DFT results

The (1 0 1) facet of tetragonal TlCl2 (space group I41/a) (terminated by TlCl over Cl) was studied in r2SCAN+rVV10, where its isotropic part of the surface stress tensor (positive for tension) equals 0.3 N/m. Within r2SCAN+rVV10, the (0 1 0) facet of orthorhombic BaSrMgAsP (space group Cmc21) (terminated by Ba over As) is found to have a calculated E_g(surface) of 1.26 eV. Within HSE06, the (101) surface of AgInSeS (space group I212121) (ending in Se over In, from the bulk band edges) is found to have an IP of 6.16 eV. A nearest-neighbor Vac_O–Vac_O pair in orthorhombic HfO2 (hafnium oxide) (space group Pca21) was studied in r2SCAN, where its complex binding energy (energy cost of separating the pair) for (Vac_O-Vac_O) (q = +4) formed from Vac_O (q = +2) + Vac_O (q = +2) equals -0.19 eV, its complex binding energy (energy cost of separating the pair) for (Vac_O-Vac_O) (q = +2) formed from Vac_O (q = +1) + Vac_O (q = +1) equals -0.08 eV, its complex binding energy (energy cost of separating the pair) for (Vac_O-Vac_O) (q = +1) formed from Vac_O (q = 0) + Vac_O (q = +1) equals 0.12 eV, its complex binding energy (energy cost of separating the pair) for (Vac_O-Vac_O) (q = 0) formed from Vac_O (q = 0) + Vac_O (q = 0) equals 0.07 eV, its complex binding energy (energy cost of separating the pair) for (Vac_O-Vac_O) (q = -2) formed from Vac_O (q = -1) + Vac_O (q = -1) equals 0.29 eV and its complex binding energy (energy cost of separating the pair) for (Vac_O-Vac_O) (q = -4) formed from Vac_O (q = -2) + Vac_O (q = -2) equals 0.53 eV. A neutral N vacancy in Sc2ZrN3 (space group P-3m1) (site 1b at 0 0 0.5, N-rich) was studied in r2SCAN, where its defect formation enthalpy ΔH_f equals 4.20 eV. The point defect K_Ge in zinc-blende GeSi (space group F-43m) (under the most favorable growth conditions for the defect) was studied in r2SCAN with HSE06 band edges, where its ΔE_f(q = +1) with the Fermi energy at the VBM equals 4.97 eV, its ΔE_f(q = 0) with the Fermi energy at the VBM equals 5.14 eV, its ΔE_f(q = -1) with the Fermi energy at the VBM equals 5.77 eV, its ΔE_f(q = -2) with the Fermi energy at the VBM equals 6.78 eV and its ΔE_f(q = -3) with the Fermi energy at the VBM equals 8.02 eV. The point defect O_i in tetragonal scheelite bismuth vanadate (under the most favorable growth conditions for the defect) was studied in r2SCAN with HSE06 band edges, where its midgap formation energy equals 2.53 eV. The (1 0 0) facet of monoclinic C4H4BrCsN2O3 (space group P21/c) (terminated by Br over CsO) was studied in r2SCAN+rVV10, where its specific surface energy equals 0.20 J m-2. Within r2SCAN with HSE06 band edges, interstitial H in RbSmO2 (space group R-3m) (in the growth that favours it most) is found to have a midgap formation energy of 0.89 eV. The point defect N_O in orthorhombic KGeO(PO4) (potassium germanyl phosphate) (space group Pna21) (under growth conditions most conducive to the defect, on the 4a site at (0.11, 0.81, 0.53)) was studied in r2SCAN with HSE06 band edges, where its ΔE_f(q = +1) with the Fermi energy at the VBM equals 2.81 eV, its ΔE_f(q = 0) with the Fermi energy at the VBM equals 3.05 eV and its ΔE_f(q = -1) with the Fermi energy at the VBM equals 5.54 eV. Within DD-RSH-CAM, the point defect Gd_Sr in tetragonal SrAu2O4 (space group I41/a) (remark: further charges may be stable; 4f levels left out) is found to have a trap level E_t − E_v (0/+) of 3.26 eV and a trap depth E_c − E_t (0/+) of 0.95 eV. Interstitial F in Ba(AsF6)F (space group P-1) was studied in r2SCAN with HSE06 band edges, where its number of unpaired electrons in the +1 charge state equals 0.00, its number of unpaired electrons in the 0 charge state equals 1 and its number of unpaired electrons in the -1 charge state equals 0.00. The point defect C_O in scheelite-type calcium molybdate (under the most favorable growth conditions for the defect) was studied in r2SCAN with HSE06 band edges (remark: further charges may be stable), where its ΔE_f(q = -2) with the Fermi energy at the VBM equals 11.98 eV. The (20-1) surface of InSb2S4Cl (space group C2/m) (ending in half a plane of S over Sb2Cl, from the bulk band edges) was studied in r2SCAN+rVV10, where its EA equals 4.09 eV. Within r2SCAN+rVV10, SrBi2S4 (space group R-3m) is found to have a shortest Bi–S bond length of 2.74 Å and a shortest Sr–S bond length of 2.95 Å. The (0 1 0) facet of triclinic CuZrF6 (copper(II) hexafluorozirconate) (space group P-1) (terminated by F over 2 F, from the bulk band edges) was studied in r2SCAN, where its IP equals 8.00 eV. Within HSE06, As on C's site next to Si on C's site in C (space group Fd-3m) is found to have a complex binding energy (energy cost of separating the pair) for (As_C-Si_C) (q = +1) formed from As_C (q = +1) + Si_C (q = 0) of -1.95 eV and a complex binding energy (energy cost of separating the pair) for (As_C-Si_C) (q = -1) formed from As_C (q = 0) + Si_C (q = 0) + e⁻ of -0.63 eV. Within r2SCAN+U, a random alloy of Y0.25La0.75CoO3 (space group Pnma) is found to have a mean absolute spin magnetic moment within Co atomic spheres of 2.90 μ_B and a mean absolute spin magnetic moment within O atomic spheres of 0.05 μ_B. Within r2SCAN with HSE06 band edges, Br on S's site in marcasite FeS2 (space group Pnnm) is found to have a trap level E_t − E_v (0/+) of 1.32 eV, a trap depth E_c − E_t (0/+) of 0.92 eV, a trap level E_t − E_v (−/0) of 1.82 eV and a trap depth E_c − E_t (−/0) of 0.42 eV. The point defect Vac_N in orthorhombic C6H4Ag2N8 (space group Pna21) (on the 4a site, fractional coordinates 0.15, 0.28, 0.47) was studied in r2SCAN+rVV10 with HSE06 band edges (remark: further charges may be stable; Its formation energy is below zero at every Fermi level, so either the crystal takes up this defect in bulk, or a competing phase that would limit it isn't listed), where its trap level E_t − E_v (0/+) equals 1.91 eV and its trap depth E_c − E_t (0/+) equals 0.93 eV. Within r2SCAN+rVV10 with HSE06 band edges, the point defect Be_B in orthorhombic BaB2Se4 (space group Cccm) (remark: further charges may be stable) is found to have a trap level E_t − E_v (−/0) of 0.54 eV and a trap depth E_c − E_t (−/0) of 2.00 eV. Within r2SCAN+rVV10, BaC2S2O6F6 (space group C2/c) is found to have a d_interlayer (bulk) of 10.22 Å and a shortest distance between atoms in adjacent layers of 2.83 Å. The (001) surface of tetragonal ZrOS (space group P4/nmm) (ending in S over Zr) was studied in r2SCAN, where its specific surface energy equals 0.47 J m-2. Within r2SCAN+U, MgVO3 (space group Cmcm) is found to have a net magnetic moment μ of 0.00 μB/atom.